Calculated properties

InBiCl$_6$ (#149); rVV10; lowest optical phonon at the zone centre (negative if imaginary) 29.75 cm⁻¹